Calculated properties

the aqueous cleavage of the B-N bond of B(NH2)2-NHB(NH2)2 (a cluster model of boron nitride) by HF with H3O⁺, 3 further explicit waters, etchant at 1 mol/L, its parts already together, associative path | ωB97M-V/SMD//B3LYP-D4 (remark: this method missed its lab check) | electronic energy of the third intermediate relative to the separated reactants (adduct): -139.3 kJ/mol | electronic energy of the fourth transition state relative to the separated reactants (H transfer): -136.3 kJ/mol | electronic energy of the fourth intermediate relative to the separated reactants (adduct): -166.7 kJ/mol | electronic energy of the fifth transition state relative to the separated reactants (B-N breaks): -104.1 kJ/mol | electronic energy of the product complex relative to the separated reactants: -228.7 kJ/mol
MgZnO2 in space group Pmc2₁ doped to 1.3×10²¹ cm⁻³ with Si on the Mg sublattice (6.25% of sites), neutral dopants arranged periodically in an ordered alloy, fixed undoped r2SCAN cell, without spin-orbit interaction | HSE06 on r2SCAN geometries (remark: not checked against measurements) | dopant scattering potential for electrons (rms matrix element times cell volume, between states 0.74 Å⁻¹ apart and 1.26 eV from the band edge): 68 eV Å³
amorphous In-Zn oxide (In:Zn = 5:1), O atom (bonded to 3 In and 1 Zn; 3.64 Å from the defect) at an O vacancy holding one H (charge +1; as H on metal; the missing O was bonded to 3 In; nearest metals In at 2.0 Å, In at 2.3 Å, In at 2.3 Å, Zn at 3.0 Å and In at 3.4 Å) | HSE06 on r2SCAN geometries (remark: such values missed their lab check; a learned potential made the glass) | quadrupole coupling C_Q of ¹⁷O: 2.62 MHz
reaction AlCpI2* → AlCpI* + I* on Al-terminated NiAl(100) | harmonic transition-state theory on RPBE//rev-vdW-DF2 (remark: an adsorbate's ring lies on the surface, and has nearly left its metal) | log10 of the forward rate constant in s⁻¹ (200 °C): 11.6 | log10 of the forward rate constant in s⁻¹ (300 °C): 11.7 | log10 of the forward rate constant in s⁻¹ (400 °C): 11.8 | log10 of the backward rate constant in s⁻¹ (300 °C, per site at unit coverages): 8.8
2H-MoS2 [P63/mmc], complex formed by substitutional Nb on the Mo site and substitutional O on the S site, 2H polytype, at the measured lattice, charge -1, atom: O with 2 Mo at 2.07 Å and 1 Nb at 2.08 Å, part of the defect | DFT-r2SCAN | Bader charge of O (ground state): -1.08 e
the reaction Ru(C2H5)Cp(CO)2* → Ru(cyclo[CCHCHCHCH])(C2H5)(CO)2* + H* on Ru(10-15) precovered with 8.9 O per nm², 1.69 nm² cell | optB88-vdW//rev-vdW-DF2 (remark: the same calculation in rev-vdW-DF2 missed its lab check on clean surfaces' barriers; the layer has a lower arrangement that the search missed; the layer rearranges into a higher form than its reference, and a lower one may exist; the search may have missed a lower arrangement of the layer; it binds differently on the clean surface) | energy of the transition state less that on the clean surface, both relative to the gas: 1.68 eV
Si2Cl6* → SiCl2SiCl3* + Cl* on CoSi(100) (Co/Si-terminated) with 2.6 nm⁻² of preadsorbed N,N'-dimethylacetamidinate, 1.56 nm² cell, Me-amd: N,N'-dimethylacetamidinate | RPBE//rev-vdW-DF2 (remark: the saddle has no imaginary mode on a rigid slab; the clean surface's cell may differ in width) | energy of the transition state less that on the clean surface, both relative to the gas: 1.96 eV
clean Mo(110) surface after addition of 4.8 F/nm², recoil ejection of MoF from the surface, whole MoF group kicked away from the surface along its normal, ligands shared with neighbours included, 10 Mo-Mo, 1 Mo-F and 2 F-Mo surface bonds, Mo 1.37 Å below the topmost atom, 0.84 nm² slab cell at 0 K, single trajectory, 9.81 eV recoil | r2SCAN molecular dynamics | kinetic energy of the MoF along the normal (at 14.33 fs): 8.13 eV | kinetic energy of the MoF along the normal (at 29.41 fs): 5.87 eV | kinetic energy of the MoF along the normal (at 46.13 fs): 4.61 eV | kinetic energy of the MoF along the normal (at 63.99 fs): 3.63 eV | kinetic energy of the MoF along the normal (at 86.7 fs): 2.59 eV | kinetic energy of the MoF along the normal (at 112.85 fs): 1.72 eV
NH3(ad) → NH2(ad) + H(ad) on Al/Co-terminated CoAl(110) precovered with Al(CH3) at 6.6 × 10¹⁴ cm⁻², cell cross-section 0.91 nm^2 | harmonic transition-state theory on rev-vdW-DF2 (remark: this method missed its lab check on clean surfaces' barriers; the layer rearranges into a higher form than its reference, and a lower one may exist) | log10 of the forward rate constant in s⁻¹ (200 °C): 2.2 | log10 of the forward rate constant in s⁻¹ (300 °C): 4.0 | log10 of the forward rate constant in s⁻¹ (400 °C): 5.3 | log10 of the backward rate constant in s⁻¹ (300 °C, per site at unit coverages): 3.0 | log10 of the reaction probability per collision from the gas (300 °C, if the layer doesn't block it): -9.6
SiH2Cl2 on the Si-terminated (10-12) surface of TaSi2 precovered with 15.7 F/nm², cell cross-section 1.53 nm^2 | optB88-vdW//rev-vdW-DF2 (remark: the same calculation in rev-vdW-DF2 missed its lab check on clean surfaces; the surface itself rearranges; the layer rearranges into a lower form than its reference; it may split as it lands; an adsorbed state may be short-lived; the search may have missed a lower arrangement of the layer; may include a further rebuilding of the surface; it binds differently on the clean surface) | change in adsorption energy from the clean surface (positive if weaker): 0.25 eV
polar orthorhombic (Pca21) Hf0.5Zr0.5O2 with Al on 6.25% of the cation sites and P on 6.25% of the cation sites, stress-free, one quasi-random Hf14Zr14Al2P2O64 cell, single domain, axis 1 the long one and 3 along the polarization as counted from fluorite | DFT (LDA) (remark: not checked against measurements) | elastic constant C44: 78 GPa | elastic constant C55: 76 GPa | elastic constant C66: 92 GPa
Al substituting for Si at the coincidence interface of tetragonal MoSi2(110) with Ta-terminated WC-type TaN(0001), substituting on the most open Si site, one solute atom per 0.71 nm², matched at 4:9 surface cells, rotated by 0.1°, TaN strained by 2.8% and 2.5% | DFT-r2SCAN (remark: not checked against measurements; an idealized interface, with no sites tried inside the TaN) | segregation energy from a substitutional site in bulk MoSi2 (negative if bound): -0.27 eV
HfZrO4 [Pc], substitutional La on the Hf site, polar orthorhombic phase, Hf and Zr in alternate (001) planes, charge +2, spin 3/2, about C1 symmetry, nucleus: Zr with 7 O at 2.03 to 2.28 Å, 8.26 Å from the atom with the most spin | r2SCAN on HSE06 geometries (remark: a lower, rearranged state exists; the defect's images may have set the spin's place; the isotropic part is numerically unsure by about 3 MHz; the isotropic part lacks core polarization; in a test radical the isotropic part was over 25% off the all-electron value) | isotropic ⁹¹Zr hyperfine coupling a: -4.00 MHz
ZrO2 (polar orthorhombic, No. 29) doped with Ba and W on 3.12% and 3.12% of the cation sites respectively, stress-free, Zr30BaWO64 SQS supercell, one configuration | r2SCAN+rVV10 | mean Bader charge of Ba: 1.54 e | mean Bader charge of Zr: 2.69 e | mean Bader charge of W: 3.13 e | mean Bader charge of O: -1.33 e
Si dangling bond (backed by three C) with added OH near the interface of SiO2 on the polar faces of 4H-SiC (model 3), 4H-SiC(0001) Si-face/SiO2, interface no. 1, 0.7 Å on the semiconductor side | DFT-r2SCAN (remark: one site in one model; its depth differs with its charge; this method missed its lab check) | O-H bond length (charge state 0): 0.963 Å | harmonic O-H stretch wavenumber (charge state 0): 3806 cm-1 | anharmonic O-H stretch wavenumber (charge state 0): 3638 cm-1 | harmonic O-D stretch wavenumber (charge state 0): 2770 cm-1 | anharmonic O-D stretch wavenumber (charge state 0): 2681 cm-1
amorphous In-Ga oxide (In:Ga = 1:1), Ga atom (bonded to 4 O; to 5 O without the defect; 3.31 Å from the defect) at an O vacancy with one H 2.1 Å away (charge -1; as H on metal; the missing O was bonded to 3 Ga; the metals nearest to the vacant site are Ga at 1.7 Å, In at 1.7 Å, Ga at 2.7 Å, Ga at 3.3 Å and Ga at 3.4 Å) | DFT-r2SCAN (remark: not checked against measurements; a learned potential made the glass; metals trap two of the electrons, and in HSE06 such forms are almost never as stable as charge +1; includes a lasting rearrangement of the glass; without the cell's charged background, about 0.2 eV higher per unit of positive charge; with the core hole its sign may differ) | initial-state Ga 1s binding-energy shift (relative to its element's mean in the defect-free film): 0.21 eV | initial-state Ga 1s binding-energy shift (relative to the same atom without the defect): 0.23 eV
vapor-phase conversion of SiBr4 and AlI3 into SiBr3I and AlBrI2 by exchange of ligands | ωB97X-D3(BJ) | Si-Br distance (reacting bond in the first reactant): 2.18 Å | Si-Br Mayer bond order (reacting bond in the first reactant): 1.26 | Hirshfeld charge on the Si in the first reactant: 0.25 e | Al-I distance (reacting bond in the second reactant): 2.43 Å | Al-I Mayer bond order (reacting bond in the second reactant): 1.29 | Hirshfeld charge on the Al in the second reactant: 0.35 e
polar orthorhombic (Pca21) Hf0.75Zr0.25O2 with Ca on 3.12% of the cation sites and compensating vacancies on 1.56% of the O sites, stress-free, one quasi-random Hf23Zr8CaO63 cell, uniform polarization reversal with oxygen crossing the cation planes, through Pbcm | r2SCAN+rVV10 | volume per cation site (at the transition state): 32.73 Å³ | theoretical band gap (at the transition state): 3.79 eV
a free-standing (111) film of 5 cation layers cut from polar orthorhombic (Pca21) HfO2, polar axis c, with 3 HCl taken up on each face per 45 Å² cell | PBEsol on r2SCAN+rVV10 geometries (remark: not checked against measurements; includes the effect of the field from its faces' net charge) | excess energy per surface area (mean of both faces, relative to the crystal and free HCl at 0 K): 0.023 J/m²
bixbyite Y2O3, complex formed by substitutional N on the O site and substitutional Si on the Y site, charge +1, C1 symmetry, local vibrational mode: the 2nd highest of 5 | PBEsol at r2SCAN's lattice (remark: its lab check passed, but had no case like this) | harmonic wavenumber: 728 cm-1
a-GaZnO (Ga:Zn = 1:5), O atom (bonded to 1 Ga and 3 Zn; 2.79 Å from the defect) at an O vacancy (charge 0; the missing O was bonded to 4 Zn; nearest metals Zn at 1.5 Å, Zn at 1.7 Å, Zn at 2.4 Å, Zn at 2.9 Å and Zn at 3.0 Å) | HSE06 on r2SCAN geometries (remark: such values missed their lab check; a learned potential made the glass; includes a lasting rearrangement of the glass) | quadrupole coupling C_Q of ¹⁷O: -1.66 MHz
uncovered rutile GeO2(110) surface, recoil ejection of Ge from the surface, Ge sitting 1.48 Å below the top atom, 5-fold coordinated to substrate O, one run after a 15.68 eV kick straight out along the normal, lateral cell area 1.07 nm², 0 K | r2SCAN molecular dynamics | magnetic moment within the Ge's atomic spheres (at 77.42 fs): 0.40 μB | magnetic moment within the Ge's atomic spheres (at 95.42 fs): 0.48 μB | magnetic moment within the Ge's atomic spheres (at 116.42 fs): 0.57 μB
cubic BN (F-43m) doped with Cd on 1.56% of the B sites (1.3×10²¹ cm⁻³), ordered array of charge-neutral dopants, undoped r2SCAN cell parameters, dopant point group -43m | DFT-r2SCAN (remark: not checked against measurements) | mean nearest-neighbor distance of Cd: 1.926 Å | displacement of Cd from the lattice site: 0.00 Å | magnetic moment per dopant: 1 μB | mean nearest-neighbor distance of the replaced atom in the undoped host: 1.563 Å
F-covered Au(100) at a coverage of 17.8 F atoms/nm², starting from the clean surface, 1.34 nm^2 surface supercell | r2SCAN+rVV10 (remark: a rebuilt layer, which a real surface needn't reach) | mean Bader charge before the modification (lifted surface Au bonded to 4 F of the added atoms): -0.05 e | mean Bader charge after the modification (lifted surface Au bonded to 4 F of the added atoms): 1.50 e | mean length of the intact back bonds to Au before the modification (lifted surface Au bonded to 4 F of the added atoms): 2.900 Å | mean length of the intact back bonds to Au after the modification (lifted surface Au bonded to 4 F of the added atoms): 3.204 Å
a-InZnO (In:Zn = 1:2), O atom (bonded to 2 In and 1 Zn; to 2 In and 2 Zn without the defect; 3.86 Å from the defect) at an O vacancy (charge +2; the missing O was bonded to 2 In and 1 Zn; nearest metals In at 2.1 Å, Zn at 2.2 Å, In at 2.3 Å, Zn at 2.6 Å and Zn at 3.2 Å) | HSE06 on r2SCAN geometries (remark: such values missed their lab check; a learned potential made the glass) | quadrupole coupling C_Q of ¹⁷O: 4.49 MHz
TDMAT on clean Cu(100), non-dissociative adsorption, θ = 0.99 nm⁻² | r2SCAN+rVV10 | net Bader charge on the adsorbate: -0.08 e | work function change on adsorption: -1.76 eV
aqueous HF plus H3PO4 cleavage of the Si-O bond at Si(OH)2-O in the strained SiO2 ring model Si(OH)2O(SiH2O), associative mechanism, 3 additional explicit waters, preformed etchant complex at 1 mol/L | PBE0-D3(BJ)/SMD//B3LYP-D4 (remark: this method missed its lab check) | Gibbs energy barrier at 25 °C (largest rise from the reactants or any minimum reached first): 21.3 kJ/mol | log10 of the Eyring rate per bond in s⁻¹ (25 °C, 1 mol/L of preassociated etchant): 9.1
wurtzite BeO [P63mc], Sr on Be's site | DD-RSH-CAM (remark: the carriers may be the host's own) | emission width at 300 K (electron capture at charge +1): 0.92 eV
charge-compensated Al-doped tetragonal Hf0.25Zr0.75O2 (P42/nmc) with Al on 12.5% of cation sites and vacancies on 3.12% of O sites, stress-free, Zr21Hf7Al4O62 SQS supercell, one configuration | r2SCAN+rVV10 (remark: the tetragonal cell is distorted, and is tetragonal only on average) | mean Born effective charge of Al: 3.18 e | mean Born effective charge of Zr: 5.27 e | mean Born effective charge of Hf: 5.17 e | mean Born effective charge of O: -2.57 e
cubic Pt [Fm-3m], interstitial He, helium pressure of 1 bar, provided no compound is formed | DFT-r2SCAN (remark: not checked against measurements; run without spin, though r2SCAN would give the crystal moments) | log10 of the solubility in He atoms per host atom (100 °C): -73.8 | log10 of the solubility in He atoms per host atom (400 °C): -43.3 | log10 of the solubility in He atoms per host atom (800 °C): -29.2
BCl3 adsorbed on bare Ge(111), with adatoms and rest atoms (2×2), non-dissociative adsorption, θ = 0.60 nm⁻² | r2SCAN+rVV10 (remark: at best metastable, as a reacted form is lower in r2SCAN+rVV10) | deformation energy of the surface: 0.27 eV | deformation energy of the adsorbate: 1.32 eV | interaction energy of the deformed adsorbate and surface: -2.60 eV | nonlocal dispersion term of the adsorption energy: -0.32 eV | zero-point energy change on adsorption: 0.00 eV | highest harmonic wavenumber of the adsorbate: 685 cm-1
loss of one H atom from adsorbed SiHBr2 to the surface, forming SiBr2* and H*, on Si-terminated Mo5Si3(110) | r2SCAN+rVV10//rev-vdW-DF2 (remark: not checked against measurements) | reaction energy (each species adsorbed separately): -0.14 eV